formula; symmetry; method; result
monoclinic CsHg₅Cl₁₁; C2/m, no. 12; r2SCAN+rVV10; "zz component of the Cs electric-field-gradient tensor in its principal axis system -7.16 ×10²¹ V/m²; cesium electric field gradient (EFG) asymmetry parameter 0.65; Cs quadrupolar coupling constant C_Q (absolute value) 0.594 MHz; highest pure quadrupole resonance frequency of cesium 0.122 MHz"
tetragonal Cu₂ZnInSe₄; I4̄2m, no. 121; r2SCAN; "zz component of the Cu electric-field-gradient tensor in its principal axis system 0.45 ×10²¹ V/m²; copper electric field gradient (EFG) asymmetry parameter 0.00; Cu quadrupolar coupling constant C_Q (absolute value) 2.38 MHz; highest pure quadrupole resonance frequency of copper 1.19 MHz; zz component of the Zn electric-field-gradient tensor in its principal axis system -0.70 ×10²¹ V/m²; zinc electric field gradient (EFG) asymmetry parameter 0.00"
rhombohedral Y₃PdO₆; R3̄, no. 148; r2SCAN; "zz component of the Y electric-field-gradient tensor in its principal axis system 5.58 ×10²¹ V/m²; yttrium electric field gradient (EFG) asymmetry parameter 0.19"
monoclinic Sr₆Sb₂N; P2₁/c, no. 14; r2SCAN+rVV10; "zz component of the Sb electric-field-gradient tensor in its principal axis system 5.78 ×10²¹ V/m²; antimony electric field gradient (EFG) asymmetry parameter 0.68; Sb quadrupolar coupling constant C_Q (absolute value) 75.9 MHz; highest pure quadrupole resonance frequency of antimony 21.2 MHz; zz component of the N electric-field-gradient tensor in its principal axis system 0.15 ×10²¹ V/m²; nitrogen electric field gradient (EFG) asymmetry parameter 0.17"
hexagonal YMgZn₂; P6₃/mmc, no. 194; r2SCAN; "zz component of the Zn electric-field-gradient tensor in its principal axis system -0.63 ×10²¹ V/m²; zinc electric field gradient (EFG) asymmetry parameter 0.00; Zn quadrupolar coupling constant C_Q (absolute value) 1.85 MHz; highest pure quadrupole resonance frequency of zinc 0.554 MHz"
monoclinic ordered PuBr₀.₅Cl₂.₅; Pm, no. 6; r2SCAN+U; "zz component of the Br electric-field-gradient tensor in its principal axis system -8.49 ×10²¹ V/m²; bromine electric field gradient (EFG) asymmetry parameter 0.76; Br quadrupolar coupling constant C_Q (absolute value) 63.3 MHz; highest pure quadrupole resonance frequency of bromine 34.6 MHz"
cubic LiIn₅O₈; F4̄3m, no. 216; r2SCAN; zz component of the Li electric-field-gradient tensor in its principal axis system 0.00 ×10²¹ V/m²
triclinic KAu(SO₄)₂; P1̄, no. 2; r2SCAN; "zz component of the K electric-field-gradient tensor in its principal axis system -1.52 ×10²¹ V/m²; potassium electric field gradient (EFG) asymmetry parameter 0.43; K quadrupolar coupling constant C_Q (absolute value) 2.21 MHz; highest pure quadrupole resonance frequency of potassium 1.14 MHz; zz component of the S electric-field-gradient tensor in its principal axis system -5.52 ×10²¹ V/m²; sulfur electric field gradient (EFG) asymmetry parameter 0.79"
monoclinic scandium tantalate (ScTaO₄); C2/c, no. 15; r2SCAN; "zz component of the Sc electric-field-gradient tensor in its principal axis system -2.13 ×10²¹ V/m²; scandium electric field gradient (EFG) asymmetry parameter 0.16; Sc quadrupolar coupling constant C_Q (absolute value) 11.3 MHz; highest pure quadrupole resonance frequency of scandium 2.42 MHz; zz component of the Ta electric-field-gradient tensor in its principal axis system -29.2 ×10²¹ V/m²; tantalum electric field gradient (EFG) asymmetry parameter 0.33"
rhombohedral BaPdZn₂; R3m, no. 160; r2SCAN; "zz component of the Ba electric-field-gradient tensor in its principal axis system -12.7 ×10²¹ V/m²; barium electric field gradient (EFG) asymmetry parameter 0.00; Ba quadrupolar coupling constant C_Q (absolute value) 72.7 MHz; highest pure quadrupole resonance frequency of barium 36.4 MHz; zz component of the Pd electric-field-gradient tensor in its principal axis system 11.2 ×10²¹ V/m²; palladium electric field gradient (EFG) asymmetry parameter 0.00"
tetragonal LaIrAuSn₂; P4/nmm, no. 129; r2SCAN; "zz component of the La electric-field-gradient tensor in its principal axis system 6.03 ×10²¹ V/m²; lanthanum electric field gradient (EFG) asymmetry parameter 0.00; La quadrupolar coupling constant C_Q (absolute value) 30.0 MHz; highest pure quadrupole resonance frequency of lanthanum 6.44 MHz"
cubic Hg₃Tl; Pm3̄m, no. 221; r2SCAN; zz component of the Tl electric-field-gradient tensor in its principal axis system 0.00 ×10²¹ V/m²